DFT results

TaC(100)/HfB₂(0001) interface / r²SCAN+rVV10 / work of separation W_sep 3.93 J m⁻² / shortest nearest-neighbour distance across the interface 2.31 Å / contact potential difference Φ(film) − Φ(substrate) -1.15 eV
TiO₂(112) (I4₁/amd)/V₂MoO₈(010) interface / r²SCAN+rVV10 / work of separation W_sep 1.09 J m⁻² / shortest nearest-neighbour distance across the interface 1.76 Å / interface dipole barrier -0.956 eV
TaN(101̄0) (P6̄m2)/LaPd₃(100) interface / r²SCAN+rVV10 / work of separation W_sep 2.37 J m⁻² / shortest nearest-neighbour distance across the interface 2.08 Å / contact potential difference Φ(film) − Φ(substrate) 0.548 eV
Rh(001) on Al2O3(100) (β-gallia structure) / r²SCAN+rVV10 (remark: this method failed a lab check: a work of adhesion's change between two substrates) / work of separation W_sep 0.940 J m⁻² / W_adh (upper limit 2 × metal surface energy) 0.944 J m⁻² / contact angle (CA) 134 deg
KZnF₃(100)/Ba₂SnO₄(001) interface / r²SCAN+rVV10 / work of separation W_sep 2.24 J m⁻² / shortest nearest-neighbour distance across the interface 1.93 Å / interface dipole barrier 1.59 eV
Fm-3m VN(100) on Fm-3m Ir2P(100), fit 3 / r²SCAN+rVV10 / work of separation W_sep 3.27 J m⁻² / shortest nearest-neighbour distance across the interface 2.12 Å / contact potential difference Φ(film) − Φ(substrate) -1.37 eV
P63mc AlN(10-10) on Pna21 ZnSiN2(100) / r²SCAN+rVV10 / work of separation W_sep 4.65 J m⁻² / shortest nearest-neighbour distance across the interface 1.78 Å / interface dipole barrier -0.744 eV
R-3c Al2O3(0001) on P63/mmc WS2(0001) / r²SCAN+rVV10 / work of separation W_sep 0.431 J m⁻² / shortest nearest-neighbour distance across the interface 2.81 Å / interface dipole barrier 0.640 eV